Simulation summary

Formula	Symmetry	Theory	Remark	Result
La4Be5B11O27F	P1	r2SCAN+rVV10	-	energy above competing phases 19 meV/atom
Li3ScTi4Co2Ni3Ge5	P1	r2SCAN+rVV10	-	energy above competing phases 10 meV/atom
Hg2GaCl5	P2/c	r2SCAN+rVV10	-	energy above competing phases 12 meV/atom
Rb3As9P2	Pbcn	r2SCAN+rVV10	-	energy above competing phases 12 meV/atom
Bi2Ti3O9	P21/m	r2SCANh	with spin-orbit coupling	energy above competing phases 53 meV/atom
NaCa2C6S2	R3m	r2SCAN	-	energy above competing phases 31 meV/atom; states at Fermi level 0.15 per eV per atom
BiInO3	Pna2_1	r2SCAN	with spin-orbit coupling	energy above competing phases 33 meV/atom
Co3BeSi4	R3m	r2SCAN	-	energy above competing phases 43 meV/atom; states at Fermi level 0.46 per eV per atom
Tl2SeO3	P-3	r2SCAN+rVV10	with spin-orbit coupling	energy above competing phases 41 meV/atom
Lu3Sc2Ge3	P63/mcm	r2SCAN	-	energy above competing phases -6 meV/atom; states at Fermi level 0.51 per eV per atom
CuAu3Ga3AlTe8	P-4	r2SCAN+rVV10	-	energy above competing phases 35 meV/atom
CuMoO4	C2/c	r2SCAN+U	-	energy above competing phases 38 meV/atom
TiNbRu2	Cmmm	r2SCAN	-	energy above competing phases 40 meV/atom; states at Fermi level 0.80 per eV per atom
LiIn2Pb	P4/mmm	r2SCAN	-	energy above competing phases 32 meV/atom; states at Fermi level 0.34 per eV per atom
Sc3HfSi4O13N	C2/m	r2SCAN	-	energy above competing phases 38 meV/atom
Ta5Nb4Ni28	C2/m	r2SCAN	-	energy above competing phases 9 meV/atom; states at Fermi level 0.42 per eV per atom
Si4B30As4P	P-1	r2SCAN+rVV10	-	energy above competing phases 17 meV/atom
LiZn3	R32	r2SCAN	-	energy above competing phases -7 meV/atom; states at Fermi level 0.20 per eV per atom
LiAgGe2Cl6	Pa-3	r2SCAN	-	energy above competing phases 22 meV/atom
LiMgTiWO6	R3	r2SCAN+rVV10	-	energy above competing phases 81 meV/atom; states at Fermi level 0.26 per eV per atom
MgTa2O4	Pbcn	r2SCAN	with spin-orbit coupling	energy above competing phases 53 meV/atom
Hf6WO6N6	R-3	r2SCAN	-	energy above competing phases 71 meV/atom
AgGa2Si2AsP4	P1	r2SCAN	-	energy above competing phases 7 meV/atom; cohesive energy 3.72 eV/atom
Be3PdTe4	P-4m2	r2SCAN+rVV10	-	energy above competing phases 47 meV/atom
K3AuO	Pm-3m	r2SCAN	with spin-orbit coupling	energy above competing phases 31 meV/atom
MgGeTeO6	P4_2nm	r2SCAN	-	energy above competing phases 6 meV/atom
Pb4Zr3TiO12	P2_1	HSE06	with spin-orbit coupling	energy above competing phases 58 meV/atom
MgCu2Ge	Cmcm	r2SCAN	-	energy above competing phases 29 meV/atom; states at Fermi level 0.28 per eV per atom
Ca3CdO4	I4/mmm	r2SCAN	-	energy above competing phases 0 meV/atom
Sc4NbV3Ir8Sb8	P-4	r2SCAN	-	energy above competing phases 6 meV/atom
Cs2Rb2Se	R-3m	r2SCAN	-	energy above competing phases 58 meV/atom; states at Fermi level 0.41 per eV per atom
TaVO4	I4_1md	r2SCAN+U	-	energy above competing phases 20 meV/atom